* Cd3SnSSe3 (space group R3m), under 1.5 GPa pressure: HSE DOS within ~0.2 eV of EF 0.057 states/eV per atom